Within r²SCAN+rVV10 with HSE06 band edges, interstitial Se in BaSb2Se4 (P21/c) (in the growth that favours it most) (remark: further charges may be stable) is found to have a formation energy with Fermi level in mid gap of 0.99 eV.
A Bi self-interstitial (Bi_i) in LaBiO4 (C2/c, no. 15) (in equilibrium with the phases into which the crystal would decompose) was studied in r²SCAN with HSE06 band edges (remark: further charges may be stable), where its formation energy with Fermi level in mid gap equals 1.71 eV.
Within r²SCAN with HSE06 band edges, Ar at an interstitial site (Ar_i) in anatase (TiO2) (in the growth that favours it most) is found to have a formation energy with Fermi level in mid gap of 5.85 eV.
A F self-interstitial (F_i) in NdSF (P4/nmm, no. 129) (in the growth that favours it most) was studied in r²SCAN with HSE06 band edges, where its formation energy with Fermi level in mid gap equals 2.24 eV.
H at an interstitial site (H_i) in InSiO3 (P-31m, no. 162) (in the growth that favours it most) was studied in r²SCAN with HSE06 band edges, where its formation energy with Fermi level in mid gap equals 1.25 eV.
Within r²SCAN+rVV10 with HSE06 band edges, a missing La atom (v_La) in La10Se19 (P42/n, no. 86) (site 8g at 0.05 0.15 0.9, in the growth that favours it most) is found to have a formation energy with Fermi level in mid gap of 1.75 eV.
Within r²SCAN with HSE06 band edges, a Mg-on-Cu substitution (Mg_Cu) in 2H-CuInO2 (P63/mmc, no. 194) (in the growth that favours it most) is found to have a formation energy with Fermi level in mid gap of 1.77 eV.
Within r²SCAN with HSE06 band edges, Ge vacancy in Ag2GeS3 (Cc) (in the growth that favours it most) is found to have a formation energy with Fermi level in mid gap of 1.20 eV.
Within r²SCAN with HSE06 band edges, a Se-on-As substitution (Se_As) in CaMg2As2 (P-3m1, no. 164) (in the growth that favours it most) is found to have a formation energy with Fermi level in mid gap of 0.17 eV.
A Sb-on-Sn substitution (Sb_Sn) in chalcopyrite MgSnAs2 (in the growth that favours it most) was studied in r²SCAN+rVV10 with HSE06 band edges, where its formation energy with Fermi level in mid gap equals 0.66 eV.
Within r²SCAN+rVV10 with HSE06 band edges, antisite Te on the S sublattice (Te_S) in AgInTeS (Cc, no. 9) (in the growth that favours it most) is found to have a formation energy with Fermi level in mid gap of 0.00 eV.
Antisite Ga on the Zn sublattice (Ga_Zn) in AgZnGaTe3 (Cm, no. 8) (in the growth that favours it most) was studied in r²SCAN+rVV10 with HSE06 band edges, where its formation energy with Fermi level in mid gap equals 0.44 eV.
A N-on-O substitution (N_O) in SnO (Pmn21, no. 31) (in the growth that favours it most) was studied in r²SCAN+rVV10 with HSE06 band edges, where its formation energy with Fermi level in mid gap equals 1.67 eV.
Within r²SCAN with HSE06 band edges, an Al-on-Zn substitution (Al_Zn) in ordered Mg0.5Zn0.5S (Pmc21, no. 26) (in the growth that favours it most) is found to have a formation energy with Fermi level in mid gap of -0.49 eV.
Antisite Sm on the Na sublattice (Sm_Na) in NaSmSe2 (R-3m, no. 166) (in the growth that favours it most) was studied in r²SCAN+rVV10 with HSE06 band edges (remark: further charges may be stable), where its formation energy with Fermi level in mid gap equals -1.50 eV.
A Cl-on-O substitution (Cl_O) in trirutile ZnSb2O6 (site 4f at 0.31 0.31 0, in the growth that favours it most) was studied in r²SCAN with HSE06 band edges, where its formation energy with Fermi level in mid gap equals 1.49 eV.